Simulation summary

gaseous Hf(vinyl)(NMe2)3⁻, doublet, anion of: tris(dimethylamido)(vinyl)hafnium by ωB97X-D3(BJ) (remark: the ion is at best metastable) -> lowest Hirshfeld spin population of any NMe2 ligand 0.01, maximum spin population on an individual dimethylamide ligand from Hirshfeld analysis 0.04
HfZrO4 (hafnium zirconate) (space group P-1), manganese interstitial, an ordered alloy by hybrid DFT (HSE06) (remark: a lower state may be missing; this method missed its lab check on levels) -> ZPL of the conduction-band-to-defect transition (initial charge state +3) 3.21 eV, Franck–Condon shift for electron capture at charge +3 1.16 eV, vertical emission energy for radiative electron capture by the +3 state 2.04 eV, full width at half maximum of the emission band at 300 K for electron capture at charge +3 0.69 eV
zinc blende gallium monophosphide (space group F-43m), hydrogen interstitial complexed with a hydrogen interstitial, charge 0, atom: Ga with 4 P at 2.35 to 2.40 Å, 2.2 Å from the defect by DFT (r2SCAN) -> net Bader charge on Ga in the ground state 0.81 e, Ga Bader charge variation ΔQ with respect to the perfect lattice 0.01 e
o-hafnium(IV) oxide (space group Pca2_1), substitutional silicon on the hafnium site complexed with interstitial oxygen, charge +2, at a 3-fold site of O, C1 symmetry by DFT (r2SCAN) -> average distance between the defect Si atom and 3 neighboring O atoms 1.674 Å, 2nd-shortest O-O bond length at the defect 1.485 Å, shortest O–O bond length at the defect 1.462 Å, total spin magnetic moment 0 Bohr magnetons
bixbyite diindium trioxide, substitutional magnesium on the indium site complexed with an indium vacancy, on the In site with 6 O neighbours at a mean 2.18 Å and the In site with 6 O neighbours at a mean 2.19 Å, net spin 0 μB at charge -2 and 1 μB at charge -3, in a metastable form at charge -2 by DD-r2SCAN (remark: one charge is never the lowest (negative U); a lower electronic state was found; the pair isn't bound at some charges; one vibration describes it poorly; from an extrapolated curve; such values missed their lab check) -> dimensionless Huang–Rhys coupling constant S for the defect relaxing in charge state -3 from its charge -2 geometry 120
amorphous Ga-Zn oxide (Ga:Zn = 1:2), Zn atom (bonded to 4 O; 2.56 Å from the defect) at interstitial H (charge -1; as a hydroxyl; nearest metals Zn at 2.4 Å, Zn at 2.6 Å, Zn at 2.6 Å, Zn at 2.6 Å and Zn at 2.7 Å) by HSE06 on r2SCAN geometries (remark: such values missed their lab check; a learned potential made the glass; metals trap two of the electrons, and in HSE06 such forms are almost never as stable as charge +1; includes a lasting rearrangement of the glass; the sign means little, as η is near 1) -> ⁶⁷Zn quadrupole coupling constant (C_Q) -26.1 MHz
Ru(0001) slab, initially bare, with I surface coverage of 4.0 atoms per square nanometre, reaction HI(g) → I(surface) + 1/2 H2(g), 0.76 nm² cell by rev-vdW-DF2//r2SCAN+rVV10 (remark: r2SCAN+rVV10 missed its lab check) -> average reaction energy from zero to this coverage -2.49 eV
Mo (molybdenum) (space group Im-3m), atomic bromine adsorbed on the (110) surface, unreconstructed, with the step along [1-11], on the vicinal (5 4 -1) surface with terraces 11.5 Å wide, one Br per 8.1 Å of step, with Br at the step, bonded to 2 Mo of the terrace and 1 Mo of the step's foot by DFT (PBEsol) -> vertical position with respect to the bulk-terminated step edge (positive upward) -0.15 Å, in-plane offset Δx from the unrelaxed step edge in the step-down direction 3.17 Å, minimum Br-Mo distance 2.59 Å
tetragonal lead(II) titanate, substitutional selenium on the oxygen site, on the 1b site with 1 Ti neighbours at a mean 1.76 Å by DFT (r2SCAN) -> unpaired electron count at charge +6 0.0, unpaired electron count at charge +1 1, unpaired electron count at charge 0 0.0, local magnetic moment on the Se atom in charge state +1, within its PAW sphere 0.31 Bohr magnetons
siloxane-bridged bare quartz SiO2(0001) (α phase), one impact of a neutral 50 eV Ar atom, incident along the normal, on a line that passes 1.66 Å from O at the top and 1.59 Å from O 0.2 Å below the top, slab at 0 K, at the moment of the greatest force on the projectile by r2SCAN+rVV10 on r2SCAN geometries (remark: not checked against measurements; one trajectory, not a mean) -> system potential energy measured from that of the unperturbed target and the free projectile 20.26 eV
otherwise clean AlN(10-10), reaction SiH3* → SiH2* + H* (decomposition of an adsorbed fragment; the group's H moves to a surface Al atom that is three or more bonds from its site, and its Si atom bonds to a surface N atom that is two bonds from its site) at two bonded surface atoms (Al-H and N-SiH3), 1.23 nm² cell by rev-vdW-DF2//r2SCAN+rVV10 (remark: r2SCAN+rVV10 missed its lab check on barriers) -> energy barrier 1.15 eV, E_a,rev 0.22 eV
pristine (111) facet of Rh, ordered monolayer of the carboxylic acid C3H6O2 (R-COOH → RCOO* + ½ H2, R = ethyl), 4.02 molecules per nm², 1 per cell by rev-vdW-DF2 (remark: this kind of calculation missed its lab check) -> film thickness from the topmost atom of the uncoated substrate to the topmost atom of the monolayer, ignoring hydrogen 4.3 Å